Calculated properties

1. AgCu2BiF8 (I-4, no. 82), uniaxially strained by -1.2% along [110]: r²SCAN lattice parameter c 10.34 Å, density 6.190 g/cm^3, mean nearest-neighbour distance 1.979 Å, minimum distance from Cu to its nearest neighbors 1.903 Å, maximum distance from Cu to its first-shell neighbors 1.911 Å, average lateral strain 0.527 %
2. CsLiTeBr4Cl2 (C2, no. 5): r²SCAN cell volume per atom 37 Å³/atom